DD-PBE0 on HSE06 geometries run on zircon-type hafnium(IV) silicate, (H(i)–Al(Si)) defect complex, charge +1, spin 1/2, about C1 symmetry, nucleus: Al with 4 O at 1.68 to 1.81 Å, part of the defect, 1.81 Å from the atom with the most spin (remark: the isotropic part lacks core polarization) finished: isotropic hyperfine parameter a for ²⁷Al = -20.9 MHz, b(²⁷Al) = (A_∥ − A_iso)/2 = 1.48 MHz